Computed values

According to DFT-PBEsol, CoInMnNb (space group F-43m) has an incompressibility of 205 GPa.
At the DFT-PBEsol level, Mo6NiS8 (space group R-3) (at 8 GPa) shows a unit-cell parameter a of 8.942 Å, a unit-cell parameter c of 10.25 Å, a volumetric mass density of 6.250 g/cc, an average nearest-neighbor distance ⟨d_NN⟩ of 2.324 Å, a shortest S–neighbor distance in the first coordination shell of 2.132 Å and a d_max from S to its first coordination shell of 2.477 Å.
According to PET-OMat-S (machine-learned potential), GeMoSi7W3 (space group Amm2) has an incompressibility of 205 GPa.
At the PET-OMat-S+D3(BJ) (machine-learned potential) level, GaAlN2 (space group P3m1) (+1% uniaxial strain along [1-100]) shows a ΔE vs. the undeformed cell of 1.075 meV atom⁻¹ and a uniaxial stress σ (positive in tension) of 3.148 GPa.